Simulation summary

Na2OsCdH6 (space group P-3m1, No. 164) by r²SCAN shifted to the HSE06 gap -> refractive index at 589 nm (across c) 1.85, refractive index at 589 nm (along c) 2.22
sodium dithionate (space group P-31m, No. 162) by r²SCAN shifted to the HSE06 gap -> refractive index at 589 nm (across c) 1.60, refractive index at 589 nm (along c) 1.61
Li5AlSi2O8 (space group C2, No. 5) by r²SCAN shifted to the HSE06 gap -> refractive index at 589 nm (at 18° from c) 1.57, refractive index at 589 nm (along b) 1.58, refractive index at 589 nm (at 18° from a) 1.59
CsFe2P5O16 (space group Pc, No. 7) by r²SCAN+U shifted to the HSE06 gap -> refractive index at 589 nm (at 23° from a) 1.66, refractive index at 589 nm (at 45° from c) 1.66, refractive index at 589 nm (along b) 1.68
KPuTiO5 (space group C2/c, No. 15) by r²SCAN shifted to the HSE06 gap -> refractive index at 589 nm (nearly perpendicular to the bc plane) 2.01, refractive index at 589 nm (along b) 2.09, refractive index at 589 nm (at 6° from c) 2.30
BaLa2In2Se7 (space group Pbam) by r²SCAN+rVV10 shifted to the HSE06 gap -> refractive index at 589 nm (along a) 3.04, refractive index at 589 nm (along b) 3.12, refractive index at 589 nm (along c) 3.08
CsVO3 (space group Pbcm) by r²SCAN shifted to the HSE06 gap -> refractive index at 589 nm (along a) 1.92, refractive index at 589 nm (along b) 1.91, refractive index at 589 nm (along c) 1.79
Ba2PrRuO6 (space group C2/m, No. 12) by r²SCAN shifted to the HSE06 gap -> refractive index at 589 nm (at 24° from a) 2.35, refractive index at 589 nm (at 51° from b) 2.36, refractive index at 589 nm (at 43° from c) 2.40
Na2CeGeTe4 (space group P2/m, No. 10) by r²SCAN+rVV10 shifted to the HSE06 gap -> refractive index at 589 nm (at 49° from c) 3.05, refractive index at 589 nm (at 30° from a) 3.19, refractive index at 589 nm (along b) 3.36
C13H12N4O2S2 (space group P-1) by r²SCAN+rVV10 shifted to the HSE06 gap -> refractive index at 589 nm (at 50° from c) 1.73, refractive index at 589 nm (at 31° from a) 1.88, refractive index at 589 nm (at 47° from b) 2.07
C10H12O4S (space group P21) by r²SCAN+rVV10 shifted to the HSE06 gap -> refractive index at 589 nm (at 34° from c) 1.64, refractive index at 589 nm (along b) 1.74, refractive index at 589 nm (at 56° from a) 1.79
TlAg5F6 (space group C2/m, No. 12) by r²SCAN shifted to the HSE06 gap -> refractive index at 589 nm (nearly perpendicular to the bc plane) 2.07, refractive index at 589 nm (at 3° from c) 2.11, refractive index at 589 nm (along b) 2.12
Na3AgH4 (space group Pmn21) by r²SCAN shifted to the HSE06 gap -> refractive index at 589 nm (along a) 1.94, refractive index at 589 nm (along b) 1.95, refractive index at 589 nm (along c) 1.96
H2Te2O3F4 (space group Fdd2, No. 43) by r²SCAN+rVV10 shifted to the HSE06 gap -> refractive index at 589 nm (along a) 1.80, refractive index at 589 nm (along b) 1.81, refractive index at 589 nm (along c) 1.72
NaSr3Be3(BO3)3F4 (space group R3m, No. 160) by r²SCAN shifted to the HSE06 gap -> refractive index at 589 nm (across c) 1.59, refractive index at 589 nm (along c) 1.55
CsNaPdH2 (space group I4mm, No. 107) by r²SCAN shifted to the HSE06 gap -> refractive index at 589 nm (across c) 3.35, refractive index at 589 nm (along c) 2.09
Pr2MoTe4O14 (space group P-1, No. 2) by r²SCAN shifted to the HSE06 gap -> refractive index at 589 nm (at 17° from b) 2.01, refractive index at 589 nm (at 33° from c) 2.06, refractive index at 589 nm (at 16° from a) 2.11
C10H13BiCl2O2 (space group P-1, No. 2) by r²SCAN+rVV10 shifted to the HSE06 gap -> refractive index at 589 nm (at 43° from a) 1.79, refractive index at 589 nm (at 53° from b) 1.90, refractive index at 589 nm (at 38° from c) 1.91
Tl2SrSe2 (space group R-3m, No. 166) by r²SCAN+rVV10 shifted to the HSE06 gap -> refractive index at 589 nm (across c) 3.09, refractive index at 589 nm (along c) 3.25
α-As2Te3 (space group C2/m) by r²SCAN+rVV10 shifted to the HSE06 gap -> refractive index at 589 nm (along b) 5.32, refractive index at 589 nm (at 8° from c) 5.71, refractive index at 589 nm (nearly perpendicular to the bc plane) 6.50; vs experiment: As2Te3 (phase not stated): refractive index 3.8 (film, wavelength 1-8 um)
Rb2AgBr3Cl (space group Amm2, No. 38) by r²SCAN+rVV10 shifted to the HSE06 gap -> refractive index at 589 nm (along a) 1.64, refractive index at 589 nm (along b) 1.87, refractive index at 589 nm (along c) 1.69
Ruddlesden-Popper SrGd2Al2O7 by r²SCAN shifted to the HSE06 gap -> refractive index at 589 nm (across c) 1.96, refractive index at 589 nm (along c) 1.98
Cs2Cu2AuI6 (space group C2/m) by r²SCAN+rVV10 shifted to the HSE06 gap -> refractive index at 589 nm (along b) 1.08, refractive index at 589 nm (at 29° from c) 2.00, refractive index at 589 nm (at 36° from a) 2.23
KGdHgTe3 (space group Cmcm, No. 63) by r²SCAN+rVV10 shifted to the HSE06 gap -> refractive index at 589 nm (along a) 3.29, refractive index at 589 nm (along b) 3.06, refractive index at 589 nm (along c) 3.37